{"compound": "non-crystalline Ga-Zn oxide of metal composition Ga:Zn = 5:1", "system": "Ga atom (bonded to 4 O; 2.93 Å from the defect) at an O vacancy (charge +2; the missing O was bonded to 2 Ga and 1 Zn; nearest metals Zn at 2.2 Å, Ga at 2.4 Å, Ga at 2.9 Å, Zn at 3.3 Å and Ga at 3.3 Å)", "method": "LAK on r2SCAN geometries", "remark": "such values missed their lab check; a learned potential made the glass; includes a lasting rearrangement of the glass", "⁷¹Ga C_Q [MHz]": 26.0}